Computed values

Formula & Space group & Case & Functional & Remark & Electron effective mass [m₀] \\
\hline
Mg2Cd2S3Te & P3m1 & - & r²SCAN+D3(BJ) & - & 0.22 \\
Sc3CuAg2Se6 & P-31m & - & DFT (LDA) & doubtful: the gap is so narrow that the bands may be inverted & 0.34 \\
Cd$_{2}$CaCs$_{2}$S$_{4}$ & C2/m & - & DFT-PBEsol & - & 0.27 \\
Ga$_{2}$Mg$_{2}$S$_{5}$ & P$\bar{3}$m1 & 2D sheet, 2-layer-thick film & r²SCAN+D3(BJ) & - & 0.20 \\
ordered Cs$_{0.5}$Li$_{0.5}$I & Immm & - & MGGAC & - & 0.70 \\
SnSiS3 & R3c & - & hybrid DFT (HSE06) & doubtful & 0.74 \\
SrBa$_{2}$Cl$_{6}$ & Immm & - & DFT (r2SCAN) & doubtful & 0.93 \\
Sb$_{3}$AsSe$_{6}$ & P2$_{1}$/m & 2D sheet, number of layers: 1 & r²SCAN+D3(BJ) & - & 0.67 \\
ordered Cd$_{0.25}$Zn$_{0.75}$Se$_{0.5}$Te$_{0.5}$ & Cm & - & DFT (r2SCAN) & - & 0.12 \\
Mg2ZrTiO6 & R3 & - & SG4 & doubtful & 2.31 \\
Ca2PdPtO6 & P312 & - & DFT-PBEsol & doubtful & 1.67 \\
Ta$_{2}$BaO$_{6}$ & C2/m & - & HISS+SOC & - & 1.08 \\